Formula & Symmetry & Functional & Remark & Ratio of bulk modulus to shear modulus & Longitudinal wave speed c$_L$ [km/s] & Transverse speed of sound [km/s] & Debye-averaged speed of sound [km/s] & Debye temperature (Θ$_D$) [K] & Minimum lattice thermal conductivity κ$_{min}$ [W/(m K)] \\
\hline
BaNiGe2 & R-3m & r2SCAN & metallic, and in good metals electrons carry most of the heat & 1.97 & 4.33 & 2.38 & 2.66 & 282 & 0.64 \\
Mg$_6$AgIn$_2$ & C2/m & r2SCAN & metallic, and in good metals electrons carry most of the heat & 2.42 & 4.24 & 2.19 & 2.45 & 263 & 0.62 \\
Ba$_3$LaS$_4$ & P2/c & r²SCAN+rVV10 & metallic, and in good metals electrons carry most of the heat & 1.81 & 4.54 & 2.56 & 2.85 & 272 & 0.55 \\
LiH2PO4 & Pna21 & r2SCAN & - & 1.68 & 5.37 & 3.10 & 3.44 & 472 & 1.4 \\
Ba$_2$Mg$_6$Au$_3$ & P$\bar{6}$2m & r2SCAN & metallic, and in good metals electrons carry most of the heat & 3.11 & 3.15 & 1.49 & 1.68 & 168 & 0.38 \\
In$_2$GaVO$_6$ & R3 & r²SCAN+U & - & 2.96 & 6.46 & 3.12 & 3.50 & 467 & 1.4 \\
Ba2FeSnO6 & P4/mmm & r²SCAN+U & metallic, and in good metals electrons carry most of the heat & 1.58 & 6.44 & 3.78 & 4.19 & 526 & 1.4 \\
ScP$_3$O$_9$ & Cc & r2SCAN & - & 1.19 & 6.08 & 3.82 & 4.21 & 528 & 1.4 \\
Nd2As4O9 & P-1 & r2SCAN & - & 1.39 & 3.69 & 2.24 & 2.47 & 293 & 0.72 \\
Nb$_2$PdCu & P4/mmm & r2SCAN & metallic, and in good metals electrons carry most of the heat & 3.47 & 5.22 & 2.38 & 2.69 & 321 & 0.90 \\
Sc$_4$IrPd$_2$ & R$\bar{3}$m & r2SCAN & metallic, and in good metals electrons carry most of the heat & 2.17 & 4.86 & 2.59 & 2.90 & 321 & 0.77 \\
Mg2NiCu5 & P4/mmm & r2SCAN & metallic, and in good metals electrons carry most of the heat & 2.67 & 5.05 & 2.53 & 2.83 & 362 & 1.0 \\
La2Co3RuSi4 & P-4m2 & r2SCAN & metallic, and in good metals electrons carry most of the heat & 1.51 & 5.73 & 3.40 & 3.76 & 439 & 1.1 \\
ameghinite (NaB$_3$O$_3$(OH)$_4$) & - & r2SCAN & - & 2.04 & 5.36 & 2.92 & 3.26 & 464 & 1.4 \\
Y$_2$MgPt$_4$Si$_3$ & P$\bar{4}$m2 & r2SCAN & metallic, and in good metals electrons carry most of the heat & 3.65 & 4.48 & 2.01 & 2.26 & 259 & 0.70 \\
PdH2S4O14 & P21/c & r²SCAN+rVV10 & - & 1.80 & 3.80 & 2.15 & 2.39 & 310 & 0.86 \\
NbRuPtZn & I$\bar{4}$m2 & r2SCAN & metallic, and in good metals electrons carry most of the heat & 2.85 & 5.21 & 2.55 & 2.86 & 346 & 0.95 \\
y-Y$_2$Si$_2$O$_7$ & - & r2SCAN & - & 1.96 & 7.27 & 4.01 & 4.47 & 565 & 1.5 \\
Sc$_3$Hf$_5$N$_8$ & R$\bar{3}$m & r2SCAN & metallic, and in good metals electrons carry most of the heat & 1.36 & 6.99 & 4.26 & 4.71 & 621 & 1.7 \\
Ba$_2$Pd$_6$SiP & R$\bar{3}$m & r2SCAN & metallic, and in good metals electrons carry most of the heat & 3.57 & 4.20 & 1.90 & 2.14 & 232 & 0.59 \\
BaGeF6 & Fm-3m & r2SCAN & - & 2.93 & 4.59 & 2.22 & 2.50 & 269 & 0.66 \\
FeHf$_8$Te$_6$ & Pmmn & r2SCAN & metallic, and in good metals electrons carry most of the heat & 1.64 & 3.46 & 2.00 & 2.22 & 226 & 0.49 \\
YCu9In2 & R-3m & r2SCAN & metallic, and in good metals electrons carry most of the heat & 2.70 & 4.63 & 2.31 & 2.59 & 316 & 0.87 \\
Fe$_3$Rh$_5$ & Cmmm & r2SCAN & metallic, and in good metals electrons carry most of the heat & 2.69 & 5.62 & 2.80 & 3.14 & 393 & 1.1 \\
AgScHfS$_4$ & Imma & r2SCAN & - & 2.88 & 4.74 & 2.31 & 2.59 & 276 & 0.67 \\
Pb$_2$(BO$_3$)F & P6$_3$/m & r2SCAN & - & 1.74 & 2.84 & 1.62 & 1.80 & 213 & 0.53 \\
Sr$_3$LaRhO$_6$ & R$\bar{3}$c & r2SCAN & - & 1.97 & 5.52 & 3.04 & 3.39 & 411 & 1.1 \\
K$_3$Bi$_5$Cu$_2$S$_{10}$ & Pnnm & r²SCAN+rVV10 & - & 1.80 & 3.58 & 2.02 & 2.25 & 229 & 0.50 \\
YIn3Se6 & P21/m & r²SCAN+rVV10 & - & 2.45 & 3.96 & 2.04 & 2.28 & 233 & 0.53 \\
ZrRh4Zn2Ge & P4/mmm & r2SCAN & metallic, and in good metals electrons carry most of the heat & 2.65 & 5.44 & 2.72 & 3.06 & 374 & 1.0 \\
ordered W$_{0.25}$Mo$_{0.75}$S$_2$ & P$\bar{6}$m2 & r²SCAN+rVV10 & - & 1.45 & 4.49 & 2.69 & 2.98 & 338 & 0.80 \\
Li$_5$TlO$_4$ & P4$_2$/nmc & r2SCAN & - & 1.76 & 5.51 & 3.14 & 3.48 & 478 & 1.4 \\